We ran rev-vdW-DF2 on an ordered monolayer of the aminosilane C16H37NSi (O-H* + R-SiMe2(NMe2) → O-SiMe2R* + HNMe2, R = dodecyl) on (0001) face of α-quartz (SiO₂) carrying 9.7 geminal silanol groups per square nanometre (3.25 molecules per nm², 2 per cell) (remark: this kind of calculation missed its lab check; such tilts were far too large) and found that its tail tilt ⟨θ⟩ from the surface normal is 51.5 deg.

We ran PBE0-D3(BJ)/SMD//B3LYP-D4 on the attack of aqueous F⁻, accompanied by NH₄⁺, on SiGe (modeled by the SiH₂(GeH₃)-GeH₃ cluster) with rupture of the Si–Ge bond (3 further explicit waters, etchant at 1 mol/L, its parts already together, direct path with no adduct) (remark: this method missed its lab check; rough, as its top isn't a saddle; a lower path may exist; ωB97M-V's barriers for Ge and SiGe are far above those from measured etch rates) and found that its ΔG‡ at 25 °C (maximum rise in G from the reactants or any prior minimum) is 106.5 kJ/mol and its base-10 logarithm of the per-bond Eyring rate in s⁻¹ at 25 °C and a pre-associated etchant concentration of 1 mol L⁻¹ is -5.9.

When Ga on Zn's site next to Li on Zn's site in InGaZnO4 in P2/m (with its cations ordered, in its lowest form at each charge) is calculated with DD-r2SCAN (remark: the supercell may bias an open shell's anisotropy; not checked against measurements), the strain derivative of the defect formation energy, dE_f/dε, for biaxial tension in the (001) plane, q = +1, EF at the VBM is 125 meV/% and the formation energy change per unit tensile strain under [100] uniaxial stress, q = +1, EF at the valence band maximum is 23 meV/%.

We ran TASK on V_O defect in the interface region of a-Al₂O₃ on a-InGaZnO₄ (2.0 Å into the amorphous Al2O3 from interface 2, at a site bonded to 2 Al) (remark: one site in one model; shallow levels aren't counted; a lower structure may be missing) and found that its stable defect charge from VBM to CBM of amorphous InGaZnO₄ is 2 e.

We ran r2SCAN+rVV10 on the reaction AsH3 → AsH2* + H* on bare Si(100), with buckled dimers (p(2×2)) (1.18 nm² cell) (remark: this method missed its lab check on barriers; a lower path may exist) and found that its transition-state energy relative to the adsorbed state is 0.25 eV and its transition-state level, with the zero of energy at the separated reactants is -0.75 eV.

When the reaction Ru(C6H6)(chd) → Ru(chd)* + C6H6* (Ru(C6H6)(chd) = (benzene)(1,3-cyclohexadiene)ruthenium) at a full inhibitor layer of butanethiol (bound by BuSH → C4H9S* + ½ H2; 5.6 per nm²), less one molecule per cell, on bare TiN(100) (1.78 nm² cell, gas at 10 Pa) is calculated with transition-state theory on optB88-vdW//r2SCAN+rVV10 (remark: not checked against measurements; from a constrained structure, not a true saddle; its electronic state is in doubt; the inhibitors move aside, over an unknown barrier; the reference layer relaxed to a lower form; with estimated vibrations), the log10 of the forward rate constant from the adsorbed state (s⁻¹) at 250 °C is -29.3.

When an isolated slab with 5 metal-atom layers built from bulk ferroelectric Pca21 HfO₂ in the (111) orientation (polar axis c, with 1 NH3 taken up on each face per 45 Å² cell) is calculated with r2SCAN on r2SCAN+rVV10 geometries (remark: not checked against measurements; sensitive to the arrangement of H), the vacuum-level shift on going from the negatively to the positively polarised face is -1.98 eV.

When the reaction Ir(EtCp)(chd)(g) + 9/2 H2(g) → Ir(s) + 13/2 C2H4(g) (chd: 1,3-cyclohexadiene) is calculated with ωB97M-V with measured sublimation enthalpies (remark: this method missed its lab check), the ΔH_rxn(298 K) is 1.41 eV.

We ran PBEsol + transition-state theory with r2SCAN vibrations on the Rhᵢ defect in rhodium silicide in Pnma, No. 62 (remark: the same calculation in r2SCAN missed its lab check on diffusion in compounds) and found that its log10(D_defect,b / cm² s⁻¹) at 300 °C is -11.0.

When the Ag_{Al} defect in alpha-aluminium oxide in R3̄c, No. 167 (in its lowest form at each charge) is calculated with HSE06 hybrid DFT (remark: the supercell may bias an open shell's anisotropy; not checked against measurements), the strain derivative of the defect formation energy, dE_f/dε, for biaxial tension in the (001) plane, q = -1, EF at the VBM is -407 meV/%, the strain derivative of the defect formation energy for uniaxial stress along [100] (tensile strain positive), charge state -1, EF at the VBM, minimum over defect orientations is -172 meV/% and the strain coefficient of the formation energy (tension positive) for uniaxial loading along [100] with free lateral relaxation, most positive over orientations, charge -1, Fermi level at EV is -117 meV/%.

When the Si_{Cu} defect in copper dialuminide in I4/mcm, No. 140 is calculated with RPBE (remark: not checked against measurements), the E_f − E_f,min for Si sites, Cu-rich limit bounded by zero native defect formation energy is 0.78 eV, the E_f − E_f,min for Si sites, Al-rich limit bounded by zero native defect formation energy is 0.00 eV and the defect formation energy relative to the lowest-energy Si site, with chemical potentials halfway between their extremes is 0.22 eV.

When the reaction Ru(cymene)(chd)(g) → Ru(s) + cyclo[C(C(CH2)(CH3))CHCHC(CH3)CHCH](g) + C6H6(g) + 2 H2(g) (chd: 1,3-cyclohexadiene, cymene: p-cymene) is calculated with RPBE//rev-vdW-DF2 (remark: this method missed its lab check, putting depositions too far uphill), the reaction energy (electronic) is -0.09 eV, the free energy of reaction, ΔGr, at 200 °C and a partial pressure of 1 bar for each gas is -2.68 eV, the free energy of reaction, ΔGr, at 300 °C and a partial pressure of 1 bar for each gas is -3.13 eV and the free energy of reaction, ΔGr, at 400 °C and a partial pressure of 1 bar for each gas is -3.58 eV.

When the reaction RhCl(CO)2* → Rh(CO)2* + Cl* on Rh(111) precovered with 4.0 NH per nm² (1.01 nm² cell) is calculated with harmonic transition-state theory on r2SCAN+rVV10//rev-vdW-DF2 (remark: the same calculation in rev-vdW-DF2 missed its lab check on clean surfaces' barriers; the slab's lower magnetic state isn't used; may be too fast, as any rise to the separated fragments isn't counted), the log10 of the forward rate constant in s⁻¹ at 200 °C is 6.6, the log10 of the forward rate constant in s⁻¹ at 300 °C is 7.8, the log10 of the forward rate constant in s⁻¹ at 400 °C is 8.6 and the log10 of the reactive uptake coefficient at 300 °C, excluding site blocking by the layer is 0.0.

We ran rev-vdW-DF2 on a single N_Mo defect on a site 2.3 Å under the stepped (321) surface of Mo (N relaxes off the site) (remark: a host atom moved far off its site) and found that its signed vertical distance of N above the clean slab's top atoms is -3.31 Å, its displacement Δr of N from its nominal lattice site is 1.18 Å, its N–Mo NN distance is 2.05 Å, its N Bader charge is -1.38 e and its maximum host-atom displacement is 1.48 Å.

When the Σ5 (001) twist grain boundary in C11b MoSi2 is calculated with DFT (PBEsol) (remark: not checked against measurements), the specific grain boundary energy is 2.352 J/m2.

We ran PW6B95-D3(BJ)//ωB97X-D3(BJ) on the gas-phase insertion pathway from SiCl(CH₃)₃ + SiCl₂ to CH₃Si(CH₃)₂SiCl₃ and found that its ΔH of reaction at 298 K is -130.4 kJ/mol.